DFT results

GaAs (F-43m), C on As's site at the antiphase boundary on (110), after sliding sideways from the ideal structure, charge -1 by PBEsol on rescaled r²SCAN geometries (VASP) (remark: not checked against measurements; the reference site may not be converged) => segregation energy at the site closest to the fault plane (negative = bound) 0.075 eV, ΔE_seg (most favorable site near the fault, negative = segregation favored) -0.074 eV
bcc-Mo(100) + 1 F adatom/cell, in-plane cell area 159 Å² by DFT-r2SCAN (remark: the bare face reconstructs in this cell) => mean length of the Mo–F bonds joining the added atoms to the substrate 2.13 Å
5-layer stack of WS2 in AbA BcB AbA BcB CaC stacking, stacking listed bottom to top, anions in uppercase by HSE06 on r²SCAN+rVV10 geometries (remark: not checked against measurements) => zone-center VBM energy with the top-side vacuum level set to zero -5.586 eV, fraction of the VBM state localized on layer 1 from the bottom 5 %, fraction of the VBM state localized on layer 2 from the bottom 23 %, fraction of the VBM state localized on layer 3 from the bottom 33 %, fraction of the VBM state localized on layer 4 from the bottom 30 %, fraction of the VBM state localized on layer 5 from the bottom 9 %
InGaZnO4 in a low-density amorphous state at 5.24 g/cm³, O vacancy holding one H (charge 0; as H on metal; the missing O was bonded to 1 In, 1 Ga and 1 Zn; nearest metals Zn at 1.9 Å, In at 2.3 Å, Ga at 3.2 Å, In at 3.7 Å and In at 3.8 Å) by DFT-HSE06 (remark: not checked against measurements; a learned potential made the glass; it may ionize in a larger cell) => energy relative to the average of the states with one more and one fewer electron (positive means this form is never stable) 0.28 eV
trisilylamine adsorbed on bare Ru(0001), coverage 0.99 per nm², reacted: split into Si3NH6 (on Ru) and 3 × H (on Ru), 3 Si-H bonds opened by vdW-DF2 (remark: the same calculation in r2SCAN+rVV10 missed its lab check) => E_ads for reactive adsorption from the gas phase (negative if exothermic) -3.55 eV
interstitial C near the interface of SiO2 on 4H-SiC(11-20), 0.9 Å into the amorphous SiO2 from interface 1, bonded to 1 C + 2 Si at charge +2, bonded to 1 C + 2 Si at charge -2 by HISS (remark: one site in one model; includes a wider rearrangement of the stack; the defect moves or rebonds away from this site; the same calculation in HSE06 missed its lab check) => U_eff (q = 0) 1.30 eV
SiH3 on amorphous HfO2 with 6.7 OH/nm², molecularly adsorbed at 0.84 per nm² by HSE06-D3//r²SCAN+rVV10 (remark: not checked against measurements; one small patch, and a learned potential made the glass) => adsorption energy E_ads (negative = exothermic) -1.08 eV
Hf3Sb (#82), after r2SCAN structural relaxation by r²SCAN with spin–orbit coupling + Boltzmann transport with a constant mean free path (remark: not checked against measurements) => Δρ_⊥/ρ_0 (orbital, averaged over three axes, Bλ = 100 T·nm) 2.7 %, Δρ_⊥/ρ_0 (orbital, averaged over three axes, Bλ = 1000 T·nm) 65 %, three-axis-averaged longitudinal orbital magnetoresistance at Bλ = 100 T·nm 1.1 %, three-axis-averaged longitudinal orbital magnetoresistance at Bλ = 1000 T·nm 21 %
gas-phase reaction Ti(iBu)(OMe)3 → Ti(OMe)3 + iBu by a collision-limit estimate on ωB97M-V//PBE0-D3(BJ) (remark: not checked against measurements) => upper-limit estimate of log10(k_∞ / s⁻¹) at T = 200 °C -2.1, upper-limit estimate of log10(k_∞ / s⁻¹) at T = 300 °C 2.1, upper-limit estimate of log10(k_∞ / s⁻¹) at T = 400 °C 5.1
CH3CC adsorbed on the Al/Ir-terminated IrAl(110) surface by optB88-vdW//rev-vdW-DF2 (remark: the same calculation in rev-vdW-DF2 missed its lab check) => formation energy ΔE_f with respect to gaseous CH4 and H2 3.33 eV
free-standing (111) slab of monoclinic (P21/c) ZrO2 with 5 cation layers, uncapped, biaxial strain: +3% by PBEsol on r²SCAN+rVV10 geometries (remark: not checked against measurements) => surface energy σ (mean of both faces, relative to the equally strained crystal) 1.36 J/m^2, energy relative to the unstrained bulk monoclinic (P21/c) phase 504.5 meV per cation, parent-crystal energy at the film's strain, referenced to the bulk monoclinic P21/c phase at zero strain 58.6 meV per cation, absolute vacuum-level difference between the two surfaces 0.00 eV
wurtzite GaN (P63mc), Na on Ga's site, net spin 3 μB at charge +1 and 2 μB at charge 0 by DD-r²SCAN (remark: the spin is unsure; such values missed their lab check) => reorganisation energy λ for q = +1, starting at the q = 0 equilibrium geometry 0.49 eV, S_HR in charge state +1, from the geometry of charge state 0 12, effective phonon frequency ħΩ for charge state +1 in the +1/0 configuration coordinate diagram 33 meV, reorganisation energy λ for q = 0, starting at the q = +1 equilibrium geometry 0.54 eV, S_HR in charge state 0, from the geometry of charge state +1 13, effective phonon frequency ħΩ for charge state 0 in the +1/0 configuration coordinate diagram 36 meV